Computed values

| compound | space group | case | functional | remark | result |
|---|---|---|---|---|---|
| rhombohedral B<sub>2</sub>Ba<sub>2</sub>CoO<sub>6</sub> | R-3m, rhombohedral | - | optB88-vdW | - | spin polarisation near the Fermi level -99.84 %; largest spin moment on one atom 2.589 μB |
| monoclinic elemental sulfur | C2/c, monoclinic | -0.75% biaxial strain in the (100) plane | TPSSh | - | calculated smallest direct gap 3.241 eV |
| triclinic C<sub>10</sub>H<sub>15</sub>N<sub>3</sub>O<sub>8</sub> | P1, triclinic | - | HSE06+D3 | doubtful | mean electron mass 5.76 m_e |
| trigonal GeSbSn | P-3m1, trigonal | - | PET-MAD-S 1.6 (machine-learned potential) | - | lowest optical phonon at the zone centre (negative if imaginary) 23.23 cm⁻¹ |
| TaIr | P4/nmm | - | PET-OMat-S (machine-learned potential) | without LO-TO splitting | top optical phonon 166 cm-1 |
| BaCaAl₄O₈ | Pm | - | hybrid DFT (HSE06) | - | lattice constant a 5.633 Å; lattice constant b 3.829 Å; lattice constant c 7.452 Å; density 4.353 g/cm³; mean distance to the nearest neighbour 1.966 Å; β of the conventional cell 101.2 ° |
| orthorhombic AlIn<sub>4</sub>P<sub>4</sub>Sb | Imm2, orthorhombic | - | SevenNet-l3i5 (machine-learned potential) | - | lowest optical phonon at the zone centre (negative if imaginary) 43.88 cm⁻¹ |
| monoclinic AlNbO4 | C2/m | +1.5% uniaxial strain along [010], other dimensions held | hybrid DFT (HSE06) | - | calculated smallest direct gap 5.417 eV; energy relative to the unstrained cell 2.846 meV/atom; uniaxial stress, positive in tension 5.127 GPa |
| triclinic C<sub>10</sub>H<sub>14</sub>MgN<sub>4</sub>O<sub>8</sub> | P-1, triclinic | at 2 GPa | rVV10 | doubtful | hole mass (harmonic mean over directions) 6.614 m_e |
| monoclinic Mg<sub>2</sub>O<sub>7</sub>Ta<sub>2</sub> | C2/m, monoclinic | - | M05-2X | - | calculated smallest direct gap 9.085 eV |
| monoclinic Al<sub>6</sub>NiTi | C2/m, monoclinic | - | DFT (PBEsol) | - | volume 15 Å³/atom |
| orthorhombic Ge<sub>4</sub>NiOsY<sub>2</sub> | Amm2, orthorhombic | - | DFT (LDA) | doubtful: it includes the strain energy of another functional's geometry | energy of formation -0.6 eV/atom |